Calculated properties

## fcc Al(111) under a thin melt-quenched SiO2 layer, layer of 38 atoms per nm², mean of 2 samples, 111 Å² surface cell
r²SCAN results
remark: not checked against measurements; a learned potential made the layer
fraction of reflected electrons that keep their in-plane wavevector: 0.28
fraction of electrons reflected into another band: 0.10

## HgCd$_2$ (space group I4/mmm, tetragonal), relaxed using the r2SCAN functional
LAK + Boltzmann transport with a constant relaxation time results
remark: the same calculation in r2SCAN missed its lab check on Hall coefficients for a constant mean free path; the mean Hall coefficient's sign depends on the scattering that is assumed
ordinary weak-field Hall coefficient at 295 K (negative if electron-like) (field along a): -0.265 ×10⁻¹⁰ m³/C
ordinary weak-field Hall coefficient at 295 K (negative if electron-like) (field along c): -0.812 ×10⁻¹⁰ m³/C
ordinary weak-field Hall coefficient at 295 K (negative if electron-like) (averaged over directions): -0.448 ×10⁻¹⁰ m³/C

## acid attack by aqueous H$_3$O⁺ on the silicon nitride model cluster Si(NH$_2$)$_2$(OH)-N(SiH$_3$)$_2$ with hydrolysis of its Si–N bond, 3 additional explicit water molecules, 1 M etchant, associative pathway, not the lowest path found
DLPNO-CCSD(T)/CBS//B3LYP-D4 plus ωB97M-V/SMD solvation results
remark: this method missed its lab check; ωB97M-V's Si-N barriers are far below those from measured etch rates
Gibbs energy barrier at 25 °C (largest rise from the reactants or any minimum reached first): 89.5 kJ/mol

## the reaction Mo(N(CH3)2)(NH3)* → Mo(N(CH3)2)* + NH3* on Mo/N-terminated β-Mo2N(001)
harmonic transition-state theory on r2SCAN+rVV10//rev-vdW-DF2 results
remark: the same calculation in rev-vdW-DF2 missed its lab check on barriers; the program warned about an electronic state
log10 of the backward rate constant in s⁻¹ (300 °C, per site at unit coverages): 7.4

## dissociative electron ionisation of an isolated CHCl$_2$I molecule giving neutral CCl$_2$I, H⁺ and 2 outgoing electrons
PBE0-D3(BJ)//ωB97X-D3(BJ) results
thermochemical threshold energy at 0 K: 17.35 eV

## H-covered Ge(111), reaction SnCl4(g) + H* → SnCl3* + HCl(g) (exchange with a surface group; the two bonds swap partners) at a surface Ge atom, 1.25 nm² cell
r2SCAN+rVV10 results
zero-point correction to the activation barrier (from the adsorbed state): -0.11 eV
zero-point correction to the transition-state energy (relative to the separated reactants): -0.10 eV
zero-point correction to the adsorption energy before reaction: 0.01 eV
zero-point correction to the reaction energy (from the separated reactants to the separated products): -0.04 eV

## reaction Al(hfac)Cl* → AlCl* + hfac* on Al-terminated θ-CuAl2(001), hfac: hexafluoroacetylacetonate
harmonic transition-state theory on RPBE//rev-vdW-DF2 results
remark: the surface itself rearranges; DFT didn't follow the whole path
log10 of the backward rate constant in s⁻¹ (300 °C, per site at unit coverages): 8.5

## an O vacancy near the interface of HfO2/SiO2 on Si(001), 2.7 Å into the amorphous HfO2 from interface 2, the first interface of SiO2 with HfO2, at a site bonded to 3 Hf
r²SCAN results
remark: one site in one model; the same calculation in HSE06 missed its lab check
transition level above valence band of Si (+1/0): 0.55 eV

## the gas-phase dissociative electron attachment e⁻ + W(NtBu)(NMe2)2 → W(NtBu)(NMe2) + NMe2⁻
B2GP-PLYP-D3(BJ)//ωB97X-D3(BJ) results
remark: not checked against measurements; a ground state's spin is unsure
thermochemical threshold energy at 0 K: 3.93 eV

## Ru (0001), bare, reaction [C5H14NSi]* + HfCpCl3 → Cl* + [C5H14NSi]Hf(C5H5)Cl2* (HfCpCl3 = trichloro(cyclopentadienyl)hafnium) at a full inhibitor layer of (dimethylamino)trimethylsilane (bound by SiMe3(NMe2) → SiC5H14N* + ½ H2; 1.9 per nm²), surface cell area 1.57 nm², p = 10 Pa
transition-state theory on r2SCAN+rVV10 results
remark: not checked against measurements; an unconfirmed saddle; the product can fall back, so it assumes a further step that takes 1 s; with estimated vibrations
log10 of the net rate per site in s⁻¹, ignoring competing reactions (150 °C): -14.3
log10 of the net rate per site in s⁻¹, ignoring competing reactions (250 °C): -14.3
log10 of the net rate per site in s⁻¹, ignoring competing reactions (350 °C): -14.3

## Mg segregated at the Σ3 (112)[1$\bar{1}$0] symmetric tilt grain boundary in fcc Al, 1 solute atom per 0.78 nm²
r²SCAN results
remark: not checked against measurements
free-surface segregation energy from a substitutional site in bulk Al (negative if bound) (solute at its most stable site on either fracture surface): -0.40 eV

## a-In–Ga–Zn–O with cation ratio In:Ga:Zn = 1:1:4, Zn atom (bonded to 4 O; 3.37 Å from the defect) at interstitial H (charge +1; as a hydroxyl; nearest metals Zn at 2.3 Å, Zn at 2.4 Å, Zn at 2.4 Å, Zn at 2.6 Å and Zn at 2.7 Å)
HSE06 on r2SCAN geometries results
remark: such values missed their lab check; a learned potential made the glass; includes a lasting rearrangement of the glass
quadrupole coupling C_Q of ⁶⁷Zn: 42.9 MHz

## gas-phase reaction BiMe → Bi + Me
a collision-limit estimate on r2SCAN-D4//PBE0-D3(BJ) results
remark: not checked against measurements
log10 of an upper bound on the high-pressure rate constant in s⁻¹ (200 °C): -1.4
log10 of an upper bound on the high-pressure rate constant in s⁻¹ (300 °C): 1.6
log10 of an upper bound on the high-pressure rate constant in s⁻¹ (400 °C): 3.7

## bare (110)-oriented tungsten surface, C atom (in C6H15O3Si; bonded to 2 H, O and C; C-O 1.44 Å, C-C 1.51 Å; one of 2 alike) of reacted Si(OEt)4 (split into C6H15O3Si (on W) and C2H5O (on W)), 0.88 nm⁻² coverage
r2SCAN ΔSCF on r2SCAN+rVV10 geometries results
remark: not checked against measurements; other products may be lower
core-level C 1s binding-energy shift (relative to C bonded to 2 H, O and C in gaseous Si(OEt)4, after adding the adsorbate-free surface's work function): -0.79 eV
initial-state part of the C 1s shift (relative to C bonded to 2 H, O and C in gaseous Si(OEt)4, after adding the adsorbate-free surface's work function): 1.56 eV
final-state (screening) part of the C 1s shift (relative to C bonded to 2 H, O and C in gaseous Si(OEt)4, after adding the adsorbate-free surface's work function): -2.35 eV

## 5-atom tantalum cluster on the (111) surface of iridium, most favorable adsorption geometry found, cluster unreacted with the surface
RPBE results
remark: the same calculation in r2SCAN+rVV10 missed its lab check
binding energy per atom against isolated adatoms (positive if bound): -0.31 eV
energy per atom relative to the bulk metal: 0.34 eV
binding energy per atom against free atoms (positive if bound): 7.14 eV
energy to split into adsorbed clusters of 3 and 2 atoms: 0.08 eV

## NH$_2$/PtSi(011), Si-terminated (axes b < a < c), A = 1.58 nm²
rev-vdW-DF2 results
remark: not checked against measurements; lies above a mixture of thinner and denser layers in rev-vdW-DF2
mean formation energy per adsorbate (5.7 per nm², against NH3(g) and H2(g)): -1.02 eV
mean formation energy per adsorbate (6.3 per nm², against NH3(g) and H2(g)): -0.92 eV

## H-terminated Si(111) (one H per surface Si atom), reaction Si-H* + ZrCl4 → Si-ZrCl3* + HCl (ligand exchange on a hydrogen-ended surface), simulation cell of area 1.15 nm²
RPBE//r2SCAN+rVV10 results
remark: not checked against measurements
adsorption energy before reaction (negative if bound): 0.30 eV
reaction energy (from the separated reactants to the separated products): 1.88 eV
reaction energy (from the separated reactants to the adsorbed products, before desorption): 2.20 eV
desorption energy of the gaseous product: -0.33 eV

## pair of neutral Ag and Lu atoms in vacuum, lowest state found, positive when the dipole vector (− to +) points toward Lu
scalar-relativistic r2SCAN results
dipole moment (0.9 Å apart): 4.56 D
dipole moment (1 Å apart): 4.62 D
dipole moment (1.1 Å apart): 4.64 D
dipole moment (1.2 Å apart): 4.55 D
dipole moment (1.3 Å apart): 4.41 D
dipole moment (1.4 Å apart): 2.37 D

## adsorbate-free TiN(100) paired with non-crystalline SiO$_2$ bearing 4.1 OH per square nanometre, initial uptake of bis(ethylbenzene)molybdenum after the inhibitor aniline (100 Pa; a full layer wherever it stays), precursor partial pressure 10 Pa
transition-state theory on rev-vdW-DF2//r2SCAN+rVV10 (no better than guessing on published processes) results
remark: this method missed its lab check on sticking probabilities; first steps on ideal surfaces, not a film's selectivity; one patch of a glass that a learned potential made; the limits are for a further step that takes 1 s or no time; the slab has a lower form; this approach missed its lab check on selectivity; uptake on SiO2 is rough; uptake on TiN(100) may be too low
lower limit of log10 of the uptake rate on TiN(100) over that on SiO2 (150 °C): -45.5
lower limit of log10 of the uptake rate on TiN(100) over that on SiO2 (250 °C): -36.8
lower limit of log10 of the uptake rate on TiN(100) over that on SiO2 (350 °C): -30.9
upper limit of log10 of the uptake rate on TiN(100) over that on SiO2 (150 °C): -43.2
upper limit of log10 of the uptake rate on TiN(100) over that on SiO2 (250 °C): -32.3
upper limit of log10 of the uptake rate on TiN(100) over that on SiO2 (350 °C): -24.8

## 4H-silicon carbide (space group P6$_3$mc, hexagonal), O$_{C}$-V$_{Si}$ pair, at the h site of C and the k site of Si, spin moment 2 μB in charge state 0 and 1 μB in charge state -1
r²SCAN results
remark: such barriers missed their lab check, and real ones can be far lower
Marcus capture barrier (electron capture at charge 0): 0.41 eV
classical capture barrier from the configuration-coordinate curves (hole capture at charge -1): 1.71 eV
Marcus capture barrier (hole capture at charge -1): 1.50 eV

## an O vacancy near the interface of amorphous SiO2 on amorphous InGaZnO4, 0.3 Å into the amorphous SiO2 from interface 1, total charge 0, reaction: the O vacancy + H2 → 2 H on its cations
HISS + transition-state theory with a kT/h prefactor results
remark: one path at one site in one model; may include a change elsewhere in the stack; not checked against measurements
log10 of the zero-point-corrected forward rate per second (at 125 °C): -3.1
log10 of the zero-point-corrected forward rate per second (at 400 °C): 3.7
log10 of the zero-point-corrected reverse rate per second (at 125 °C): -18.9
log10 of the zero-point-corrected reverse rate per second (at 400 °C): -5.7

## gaseous Cu(OH)(Me-amd), name: (N,N'-dimethylacetamidinato)(hydroxo)copper
B2GP-PLYP-D3(BJ)//ωB97X-D3(BJ) results
remark: not checked against measurements
vertical ionization energy: 7.84 eV
anion vertical detachment energy (the anion is rearranged): 3.07 eV

## sub-stoichiometric tetragonal ZrO$_2$ (P42/nmc) with 1.56% uncompensated vacancies on O sites, lattice-matched to the (111) plane of the polar phase at -2% biaxial strain, in its own lowest-energy orientation, Zr$_{32}$O$_{63}$ supercell
r2SCAN+rVV10 results
remark: not checked against measurements
mean optical permittivity: 5.29

## dissociative electron ionisation of an isolated CoBr(CO)$_3$ molecule giving neutral Co(CO)$_3$, Br⁺ and 2 outgoing electrons
PBE0-D3(BJ)//ωB97X-D3(BJ) results
remark: not checked against measurements; a ground state's spin is unsure
thermochemical threshold energy at 0 K: 14.72 eV